First-principles data

* Cu2SnBi (P-6m2), point defect In_Sn, on 1 of 8 sublattice sites: DFT (PBE) ΔE_sub 0.10 eV
* Ge7Si (Amm2), P substituting for Si, 1 in 4: PET-MAD-S 1.6 (machine-learned potential) ΔE_sub 0.46 eV
* Ga3PAsSb (P3m1), point defect Bi_Sb, on 1 of 4 sublattice sites: PBE+D3(BJ) (remark: doubtful: it includes the strain energy of another functional's geometry) ΔE_sub 0.55 eV
* NiCu2Li (P4/mmm), Mg substituting for Li, 1 in 8: r2SCAN+rVV10 ΔE_sub -0.28 eV
* zinc-blende tin monocarbide (F-43m), point defect Al_Sn, on 1 of 16 sublattice sites: PBE+D3(BJ) (remark: doubtful: it includes the strain energy of another functional's geometry) ΔE_sub -0.64 eV
* ordered Fe2As0.5P0.5 (P4mm), point defect Sn_As, on 1 of 4 sublattice sites: DFT (PBE) (remark: not the ground state) ΔE_sub 1.49 eV
* Ga6PAs5 (P3m1), point defect Zn_Ga (site 1 of 6), on 1 of 18 sublattice sites: PET-OMat-S+D3(BJ) (machine-learned potential) ΔE_sub 0.44 eV
* CuPt-ordered InAs0.5Sb0.5, point defect Zn_In (next to 3 As and 1 Sb), on 1 of 14 sublattice sites: DFT (PBE) (remark: doubtful: it includes the strain energy of another functional's geometry) ΔE_sub 0.51 eV
* ordered AlSb0.5As0.5 (P-4m2), point defect Te_As, on 1 of 8 sublattice sites: MS2 (remark: doubtful: it includes the strain energy of another functional's geometry) ΔE_sub 1.19 eV
* P-aurous bromide, point defect S_Br, doped at 1 in 16, biaxially strained by +1.2% in the (001) plane: r2SCAN meta-GGA (remark: doubtful: it includes the strain energy of another functional's geometry) ΔE_sub 1.09 eV
* BiSbSeTe2 (P1), point defect Pb_Bi (next to 1 Se and 5 Te), on 1 of 6 sublattice sites: PBE+D3 (remark: doubtful: it includes the strain energy of another functional's geometry) ΔE_sub -0.01 eV
* SrCu2O3 (Pmmn), Y substituting for Sr, 1 in 8: PET-OMAD-S (machine-learned potential) ΔE_sub -1.96 eV
* Ni12Al2BiSb (Fmm2), point defect Ga_Al, on 1 of 4 sublattice sites: r2SCAN meta-GGA ΔE_sub 0.52 eV
* LiBaP (P31m), point defect Ge_P (next to 3 Ba and 6 Li), on 1 of 9 sublattice sites: DFT-LDA (remark: doubtful: it includes the strain energy of another functional's geometry) ΔE_sub 1.82 eV
* CdZn5O6 (P3m1), point defect Ni_Zn (site 1 of 5), on 1 of 15 sublattice sites: DFT (PBEsol) (remark: doubtful: it includes the strain energy of another functional's geometry) ΔE_sub 2.42 eV
* alpha-Ti (P63/mmc), Hf substituting for Ti, under +1.6% of biaxial strain in the (0001) plane, 1 in 36: WC (remark: doubtful: it includes the strain energy of another functional's geometry) ΔE_sub 0.10 eV
* ordered Cd0.5Hg0.5S (P-4m2), point defect Ga_Cd, on 1 of 8 sublattice sites: r2SCAN meta-GGA ΔE_sub 0.36 eV
* HfZr2S2Se2Te2 (C2), Ta substituting for Zr (site 1 of 2), 1 in 6: PET-OMAD-S (machine-learned potential) (remark: doubtful: it includes the strain energy of another functional's geometry) ΔE_sub 1.80 eV
* TaNb3P4 (Pmm2), Zr substituting for Nb (site 3 of 3), under -1.2% of biaxial strain in the (010) plane ({100} on the underlying tetragonal axes), 1 in 12: DFT (PBEsol) ΔE_sub -0.06 eV
* Sr2TiFeO6 (P4/mmm), point defect Pt_Ti, on 1 of 4 sublattice sites: DFT (PBEsol) ΔE_sub 8.31 eV
* Pb2STe (R-3m), Bi substituting for Te, 1 in 7: SevenNet-0 (machine-learned potential) ΔE_sub 1.23 eV
* ordered Si0.5Ge0.5C (P-4m2), point defect As_C (next to 4 Si), on 1 of 16 sublattice sites: DFT-LDA (remark: doubtful: it includes the strain energy of another functional's geometry) ΔE_sub 2.98 eV
* AlB2-type yttrium diboride, point defect Sc_Y, on 1 of 8 sublattice sites: PET-MAD-S 1.6 (machine-learned potential) ΔE_sub -0.59 eV
* SnSSe (I41md), point defect In_Sn, on 1 of 8 sublattice sites: PET-OMAD-S (machine-learned potential) ΔE_sub 0.39 eV